Computed values

| Compound | Symmetry | Method | ΔE(VB1–VB2) [eV] |
|---|---|---|---|
| K1 P1 S4 Sr1 | Pnma | r²SCAN+rVV10 | 0.00 |
| lithium thallium yttrium bromide (Li2TlYBr6) | R3 | r²SCAN+rVV10 | 0.61 |